Calculated properties

HSEsol predicts that tetragonal Na4SrCaV8O24 (space group P422, tetragonal) (remark: doubtful: it includes the strain energy of another functional's geometry) has an energy of mixing from Na2SrV4O12 and Na2CaV4O12 in the P4/nbm structure of 0.933 meV/atom.